Computed values

[r²SCAN+rVV10] rhombohedral As4Te3 (space group R-3m, no. 166): interband contribution to ε2 at 3 eV = 14, interband contribution to ε2 at 5 eV = 3.5
[r2SCAN] rhombohedral AlPtSr2O6 (space group R-3m, no. 166): computed energy gap = 0.00 eV
[r2SCAN] K2LiZnF6 (space group Fm-3m): average spin moment ms per Zn site including the moments it induces = 1 Bohr magnetons
[r²SCAN+U] monoclinic WCrO4 (space group P21/c, no. 14): principal EFG component Vzz at the Cr site = 3.76 ×10²¹ V/m², EFG asymmetry (Cr) = 0.21, Cr NQCC (absolute value) = 13.6 MHz, highest zero-field quadrupole resonance frequency of the Cr nuclei = 6.87 MHz, principal EFG component Vzz at the W site = -34.9 ×10²¹ V/m², EFG asymmetry (W) = 0.14
[r²SCAN+rVV10] DyCl3 (space group Cmcm): hole density-of-states effective mass = 2.1 m0, effective DOS Nv (T = 300 K) = 7.7e+19 cm^-3, energy separation between the two highest valence bands = 0.18 eV
[r2SCAN] rhombohedral Ti4C3P (space group R-3m, no. 166): modulus of rigidity (G) = 157 GPa, elastic modulus = 380 GPa, transverse contraction ratio = 0.21, mass per unit volume = 4.72 g/cc, bulk modulus B = 221 GPa, universal elastic anisotropy index = 0.05
[HSE06] monoclinic Mg3Na2H8 (space group C2/m, no. 12): computed energy gap = 4.80 eV
[r2SCAN] orthorhombic Au6Cu6Ca (space group Immm, no. 71): real permittivity ε′ at 633 nm = -11, Im(ε) at 633 nm = 10
[r2SCAN] orthorhombic Al3Ir2NiHfSc2 (space group Amm2, no. 38): perceptual lightness L* = 77, CIE 1976 a* coordinate = -1, CIELAB b* = -3, C* (CIELAB color) = 4
[r2SCAN] CaGdAgS3 (space group C2/m): net spin moment = 0.00 Bohr magnetons per atom
[r²SCAN+rVV10] monoclinic Nb3IrS8 (space group C2/c, no. 15): Ir 5d orbital occupancy per atom = 7.4, barycentre of the filled part of the Ir 5d band referenced to the Fermi energy = -4.29 eV, Nb 4d orbital occupancy per atom = 4.0, S 3p orbital occupancy per atom = 4.4, barycentre of the filled part of the S 3p band referenced to the Fermi energy = -3.83 eV
[r2SCAN] tetragonal Ga2InZn6 (space group P4/mmm, no. 123): wavelength at the reflectance minimum = 520 nm, reflectivity at the dip = 80 %